DFT results

atomic H adsorbed on Rh(111) precovered with 13.9 F per nm² (1.01 nm² cell) was studied in rev-vdW-DF2 (remark: an adsorbed atom has sunk below the surface), where its minimum adsorbate–surface H–Rh distance equals 1.85 Å.